Computed values

With r2SCAN+rVV10, we obtain for TiN(001) deposited on YTaO4(−111) (M′-fergusonite type) (remark: this method failed a lab check: a work of adhesion's change between two substrates) a work of separation of 1.29 J/m², a work of adhesion (at most twice the metal's surface energy) of 1.29 J/m² and a contact angle of 106 degrees. Calculations on the interface between YIn3 and InP(001) with DFT-r2SCAN yield an interface energy of 0.20 J/m². With r2SCAN+rVV10, we obtain for C2/m Ga4GeO8(001) on I-4 Cu2ZnGeTe4(100) a work of separation of 0.22 J/m², a shortest distance across of 2.93 Å and an interface dipole of 0.29 eV. With DFT-r2SCAN, we obtain for Sn substituting for Ga at the Pt(311)/GaN(10-10) interface (2.02·10¹⁴ at./cm²) (remark: a lone dopant may differ; an idealized interface; this method failed its lab check on Si and Ge) an energy relative to the main interface site (in place of Ga, in the interior of GaN) of 2.29 eV, an energy relative to the main interface site (in place of Ga, in the sixth atomic layer of GaN) of 1.77 eV, an energy relative to the main interface site (in place of Ga, in the third atomic layer of GaN) of 1.11 eV, an energy relative to the main interface site (in place of Ga, in the second atomic layer of GaN) of 0.70 eV and an energy relative to the main interface site (in place of Ga, in the first atomic layer of GaN) of 0.00 eV. With r2SCAN+rVV10, we obtain for Bi(0001) on Sr2TiO4(001) (K2NiF4 structure) (remark: this method failed a lab check: a work of adhesion's change between two substrates) a work of separation of 0.36 J/m², a work of adhesion (at most twice the metal's surface energy) of 0.36 J/m² and a contact angle of 81 degrees. With r2SCAN with HSE06 band edges, we obtain for Sn on GaN(000-1) (remark: this method failed its lab check) an electron barrier of 0.96 eV and a hole barrier of 2.19 eV. Calculations on amorphous SiO2/largely crystalline HfO2 with an oxide layer of 75% Nd and 25% Mo with r2SCAN with HSE06's opening (remark: a learned potential made the glass; 4f levels left out) yield a computed slab gap of 3.642 eV. With r2SCAN+rVV10, we obtain for c-BN(110)/fluorite-type NiSi2(110) (remark: this method missed its lab check) a static permittivity of the film's bulk crystal along the normal of 6.94 and an electronic permittivity of the film's bulk crystal along the normal of 4.47. Calculations on a LaAlO3/LaAl0.5Ga0.5O3 heterostructure grown on LaAl0.5Ga0.5O3(001) with a dielectric-dependent hybrid + spin-orbit coupling yield a hole barrier from the first layer into the second of 0.141 eV, a computed first layer's gap of 5.509 eV and a computed second layer's gap of 6.206 eV. Calculations on Fm-3m Pt(110) on C2/m Ga2O3(100) with r2SCAN+rVV10 with HSE06 band edges (remark: this method failed a lab check: a barrier's change between two metals on one substrate) yield an electron barrier of 0.77 eV and a hole barrier of 3.40 eV. Experiment gives Pt on Ga2O3 (β) a Schottky barrier for electrons of 1.01 eV (3e+17 carriers per cm³, n-type, ideality factor 1.07, I-V). Calculations on the interface between Os and GaSb(001) with DFT-r2SCAN yield an interface energy of 1.62 J/m². Calculations on α-Ti3SiC2(0001)/monoclinic Nb2O5(100) with r2SCAN+rVV10 yield a shortest distance across of 1.93 Å and an interface dipole of -0.17 eV. With DFT-r2SCAN, we obtain for the interface between WB2 and α-Ga2O3(0001) an interface energy of 0.71 J/m². With r2SCAN+rVV10, we obtain for cubic MgSe(100)/tetragonal LaCuOSe(102) a work of separation of 1.12 J/m², a shortest distance across of 1.99 Å and an interface dipole of 0.36 eV. With dielectric-dependent PBE0, we obtain for the a-Ta0.9Pr0.1O2.4–Si interface (remark: a learned potential made the glass; this method failed its lab check; 4f levels left out) a computed insulator gap of 5.580 eV. Calculations on Pb(111) deposited on CaO(110) (rock salt type) with r2SCAN+rVV10 with HSE06 band edges yield an electron barrier of 1.90 eV.